Simulation summary

Crystal, Space group, System, Theory, Remark, Defect formation energy [eV]
NaAg2PS4, I-42m, "neutral Ag vacancy, relative to the pure elements, supercell of 32 atoms", DFT-PBEsol, -, 0.58
La3Zn2Ga, Cmmm, "neutral Ga vacancy, relative to the pure elements, supercell of 24 atoms", DFT-HSE06, doubtful: it includes the strain energy of another functional's geometry, 1.55
ordered Mg0.125Zn0.875O, R3m, "neutral O vacancy (site 4 of 8), relative to the pure elements, supercell of 48 atoms", DFT-PBEsol, -, 3.77
HfSn3O8, Cm, "neutral O vacancy (site 8 of 8), relative to the pure elements, supercell of 36 atoms", DFT-r2SCAN, -, 5.18